DFT results

| Crystal | Space group | Case | Theory | Remark | Result |
|---|---|---|---|---|---|
| corundum (alumina) | - | oxygen–germanium defect pair (O_i–Ge_Al), lowest formation energy configuration for each q | hybrid DFT (HSE06) | the pair may not be bound; it may have changed its form; not checked against measurements | E_form(ε_biax = -2%) − E_form(ε_biax = 0), (001) plane, q = +1, E_F = E_V 386 meV |
| β-silicon nitride | - | oxygen–hafnium defect pair (O_i–Hf_Si), lowest formation energy configuration for each q | hybrid DFT (HSE06) | it may have changed its form; not checked against measurements | E_form(ε_biax = -2%) − E_form(ε_biax = 0), (001) plane, q = -2, E_F = E_V 415 meV |
| rhombohedral lanthanum aluminate | R-3c | silicon–nitrogen defect pair (Si_Al–N_O), lowest formation energy configuration for each q | hybrid DFT (HSE06) | rough, as the host's stress is far from linear; it may have changed its form; not checked against measurements | strain-induced shift in formation energy under -2% in-plane biaxial strain on (001), charge state q = 0 -102 meV |